Ta8Nb2C7S [Cc] (far pair) was studied in PET-OMat-S (machine-learned potential), where its pair binding energy (negative = bound) equals -0.430 eV. Within SG4, RbAg2AuSe2 [C2/m] is found to have an average volume per atom of 30 Å^3/atom. Within DFT-PBEsol, the Li(Sn) defect in Ni3Sn-type Mn3Sn (1 in 6) (remark: doubtful) is found to have a M_tot per cell of 28.39 Bohr magnetons. a (110)-oriented AgCu4Zn5 surface [P4/mmm] (6.0 Å film) was studied in DFT-HSE06 (remark: doubtful), where its work function Φ equals 4.5 eV. A neutral Cu vacancy in Pt3Cu2 [P4/m] (30-atom cell) was studied in HSEsol, where its density of electronic states g(E) within roughly 0.4 eV on either side of the Fermi level equals 0.594 states/eV per atom. a (100)-oriented InAu5Sb2 surface [P21/m] (9.7 Å film) was studied in DFT-r2SCAN, where its density of electronic states g(E) within roughly 0.2 eV on either side of the Fermi level equals 0.371 states/eV per atom. Within SevenNet-l3i5 (machine-learned potential), Ag3AuO6 [P1] is found to have a compression modulus of 63 GPa. Within SOGGA11, the Zn(Ga) defect (4-fold site) in Y2PdGa2 [C2/m] (8.33% Zn) is found to have a density of electronic states g(E) within roughly 0.4 eV on either side of the Fermi level of 0.682 states/eV per atom. Within DFT (LDA), Ca8Pd6CuAg [Fmm2] (remark: doubtful: it includes the strain energy of another functional's geometry) is found to have an excess enthalpy over a mechanical mixture of Pmm2 Ca4Pd3Cu and Pmm2 Ca4Pd3Ag of 0.861 meV per atom. Y2RhSi3 [P63/mmc] was studied in optB88-vdW (remark: doubtful: it includes the strain energy of another functional's geometry), where its enthalpy of formation equals -0.9 eV/atom. Within DFT-HSE06, the Pb(Ru) defect in L12 NbRu3 (1 in 24) is found to have a density of electronic states g(E) within roughly 0.4 eV on either side of the Fermi level of 0.765 states/eV per atom. a (10-11)-oriented uranium sesquinitride surface [P-3m1] (8.3 Å film) was studied in DFT (LDA), where its density of electronic states g(E) within roughly 0.2 eV on either side of the Fermi level equals 1.673 states/eV per atom, its spin polarisation near the Fermi level equals 61.79 % and its maximum local spin moment equals 1.591 Bohr magnetons.